Simulation summary

low-density non-crystalline InGaZnO4 (mass density 5.24 g/cm³), Ga atom (neighbours O at 1.84, 1.85 and 1.85 Å; H at 1.67 Å; nearest metal Zn at 2.86 Å; 1.67 Å from the defect) at an O vacancy holding one H (charge 0; as H on metal; the missing O was bonded to 2 Ga and 1 Zn; nearest metals Ga at 2.1 Å, Ga at 2.5 Å, Zn at 2.7 Å, Ga at 3.4 Å and In at 3.4 Å) by LAK on r2SCAN geometries (remark: a learned potential made the glass; this form is never the stable one in HSE06) => s-orbital spin population in the atom's PAW sphere 0.016 electrons, p-electron spin moment of the atom within its PAW sphere 0.022 electrons, d-orbital spin population in the atom's PAW sphere 0.003 electrons
amorphous In-Ga-Zn oxide (In:Ga:Zn = 1:1:4), Zn atom (neighbours O at 1.93, 1.93 and 2.08 Å; nearest metal Zn at 2.64 Å; 1.68 Å from the defect) with the most spin in its sphere at an O vacancy with one H 2.3 Å away (charge 0; as H on metal; the missing O was bonded to 1 In and 3 Zn; the metals nearest to the vacant site are Zn at 1.7 Å, Zn at 1.8 Å, Zn at 1.8 Å, In at 2.3 Å and Ga at 3.6 Å) by HSE06 on r2SCAN geometries (remark: a learned potential made the glass; it may ionize in a larger cell; this form is never the stable one in HSE06) => s-orbital spin population in the atom's PAW sphere 0.050 electrons, p-electron spin moment of the atom within its PAW sphere 0.062 electrons, d-orbital spin population in the atom's PAW sphere 0.013 electrons
non-crystalline In–Ga–Zn oxide with [In]:[Ga]:[Zn] = 1:1:2, O atom (neighbours Ga at 1.87 Å (which has 4 O), Zn at 1.94 Å (3 O), Zn at 2.11 Å (4 O), In at 2.26 Å (5 O); 2.51 Å from the defect) at an O vacancy with one H 2.1 Å away (charge 0; as H on metal; the missing O was bonded to 1 In, 1 Ga and 2 Zn; the metals nearest to the vacant site are Zn at 1.6 Å, Zn at 1.9 Å, In at 2.2 Å, Ga at 3.0 Å and Ga at 3.5 Å) by HSE06 on r2SCAN geometries (remark: a learned potential made the glass; it may ionize in a larger cell; this form is never the stable one in HSE06) => s-orbital spin population in the atom's PAW sphere 0.003 electrons, p-electron spin moment of the atom within its PAW sphere 0.023 electrons
a-In-Ga-O (cation ratio In:Ga = 1:2), Ga atom (neighbours O at 1.81, 1.85 and 1.90 Å; H at 1.58 Å; nearest metal In at 2.95 Å; 1.58 Å from the defect) at an O vacancy holding one H (charge 0; as H on metal; the missing O was bonded to 1 In and 3 Ga; nearest metals Ga at 1.4 Å, Ga at 2.2 Å, In at 2.3 Å, Ga at 2.7 Å and Ga at 3.3 Å) by HSE06 on r2SCAN geometries (remark: a learned potential made the glass; it may ionize in a larger cell; this form is never the stable one in HSE06) => s-orbital spin population in the atom's PAW sphere 0.044 electrons, p-electron spin moment of the atom within its PAW sphere 0.044 electrons, d-orbital spin population in the atom's PAW sphere 0.001 electrons